We ran the study of adsorption in BEEF-vdW (on RPBE's structures) on the (001) surface of Ti2AlSi3 [Amm2] (slab: large) and found that its standard deviation of the hydrogen adsorption energy over the BEEF-vdW ensemble is 0.08 eV.
When the (210) surface of TiCuGe [Pnma] (slab: large) is calculated with the study of adsorption in BEEF-vdW (on RPBE's structures), the standard deviation of the hydrogen adsorption energy over the BEEF-vdW ensemble is 0.06 eV.
We ran the study of adsorption in BEEF-vdW (on RPBE's structures) on the (11-1) face of monoclinic YHf5S8 [Cm, No. 8] (slab: large) and found that its standard deviation of the hydrogen adsorption energy over the BEEF-vdW ensemble is 0.13 eV.
We ran the study of adsorption in BEEF-vdW (on RPBE's structures) on the (010) face of orthorhombic Co2MnGe [Cmcm, No. 63] and found that its standard deviation of the hydrogen adsorption energy over the BEEF-vdW ensemble is 0.07 eV, its standard deviation of the nitrogen adsorption energy over the BEEF-vdW ensemble is 0.30 eV and its spread of the difference between the H* and N* binding energies across the BEEF-vdW ensemble is 0.26 eV.
When the (111) surface of Pt3Al [Pm-3m] is calculated with the study of adsorption in BEEF-vdW (on RPBE's structures), the standard deviation of the hydrogen adsorption energy over the BEEF-vdW ensemble is 0.09 eV, the BEEF-vdW uncertainty in the adsorption energy of OH is 0.28 eV and the Bayesian error estimate (BEEF-vdW) for the difference in hydrogen and OH adsorption energies is 0.33 eV.
We ran the study of adsorption in BEEF-vdW (on RPBE's structures) on the (001) surface of Zr4Ru3Ag2 [I4/mmm] (slab: large) and found that its standard deviation of the hydrogen adsorption energy over the BEEF-vdW ensemble is 0.11 eV, its BEEF-vdW uncertainty in the adsorption energy of CO is 0.22 eV and its Bayesian error estimate (BEEF-vdW) for the difference in hydrogen and CO adsorption energies is 0.12 eV.
When the (110) face of inverse Heusler Fe2CoSi [F-43m, No. 216] (slab: large) is calculated with the study of adsorption in BEEF-vdW (on RPBE's structures), the standard deviation of the hydrogen adsorption energy over the BEEF-vdW ensemble is 0.07 eV, the standard deviation of the nitrogen adsorption energy over the BEEF-vdW ensemble is 0.31 eV and the spread of the difference between the H* and N* binding energies across the BEEF-vdW ensemble is 0.26 eV.
We ran the study of adsorption in BEEF-vdW (on RPBE's structures) on the (100) face of cubic PtSbPo [P213, No. 198] (slab: large) and found that its standard deviation of the hydrogen adsorption energy over the BEEF-vdW ensemble is 0.10 eV, its BEEF-vdW uncertainty in the adsorption energy of CO is 0.13 eV and its Bayesian error estimate (BEEF-vdW) for the difference in hydrogen and CO adsorption energies is 0.09 eV.
When the (100) face of cubic Pd2B [Pa-3, No. 205] is calculated with the study of adsorption in BEEF-vdW (on RPBE's structures), the standard deviation of the hydrogen adsorption energy over the BEEF-vdW ensemble is 0.16 eV, the standard deviation of the sulfur adsorption energy over the BEEF-vdW ensemble is 0.16 eV and the spread of the difference between the H* and S* binding energies across the BEEF-vdW ensemble is 0.11 eV.
When the (112) face of tetragonal TiAl2Ge [I4/mmm, No. 139] (slab: large) is calculated with the study of adsorption in BEEF-vdW (on RPBE's structures), the standard deviation of the hydrogen adsorption energy over the BEEF-vdW ensemble is 0.09 eV, the standard deviation of the nitrogen adsorption energy over the BEEF-vdW ensemble is 0.37 eV and the spread of the difference between the H* and N* binding energies across the BEEF-vdW ensemble is 0.31 eV.
When the (110) face of orthorhombic NbGaGe [Fdd2, No. 43] (slab: large) is calculated with the study of adsorption in BEEF-vdW (on RPBE's structures), the standard deviation of the hydrogen adsorption energy over the BEEF-vdW ensemble is 0.07 eV, the standard deviation of the nitrogen adsorption energy over the BEEF-vdW ensemble is 0.26 eV and the spread of the difference between the H* and N* binding energies across the BEEF-vdW ensemble is 0.25 eV.
When the (10-1) surface of HfZrS3 [C2/m] is calculated with the study of adsorption in BEEF-vdW (on RPBE's structures), the standard deviation of the hydrogen adsorption energy over the BEEF-vdW ensemble is 0.16 eV.
When the (111) face of tetragonal MnAlSi [P4/nmm, No. 129] (slab: large) is calculated with the study of adsorption in BEEF-vdW (on RPBE's structures), the standard deviation of the hydrogen adsorption energy over the BEEF-vdW ensemble is 0.05 eV, the standard deviation of the sulfur adsorption energy over the BEEF-vdW ensemble is 0.13 eV and the spread of the difference between the H* and S* binding energies across the BEEF-vdW ensemble is 0.12 eV.
We ran the study of adsorption in BEEF-vdW (on RPBE's structures) on the (210) face of orthorhombic TaNiGe [Pnma, No. 62] (slab: large) and found that its standard deviation of the hydrogen adsorption energy over the BEEF-vdW ensemble is 0.06 eV, its standard deviation of the nitrogen adsorption energy over the BEEF-vdW ensemble is 0.24 eV and its spread of the difference between the H* and N* binding energies across the BEEF-vdW ensemble is 0.22 eV.
When the (001) surface of Ti2BiN [Pmmn] (slab: large) is calculated with the study of adsorption in BEEF-vdW (on RPBE's structures), the standard deviation of the hydrogen adsorption energy over the BEEF-vdW ensemble is 0.08 eV.
When the (001) face of tetragonal Pd5GeTe2 [I4/mmm, No. 139] (slab: large) is calculated with the study of adsorption in BEEF-vdW (on RPBE's structures), the standard deviation of the hydrogen adsorption energy over the BEEF-vdW ensemble is 0.14 eV, the standard deviation of the sulfur adsorption energy over the BEEF-vdW ensemble is 0.27 eV and the spread of the difference between the H* and S* binding energies across the BEEF-vdW ensemble is 0.18 eV.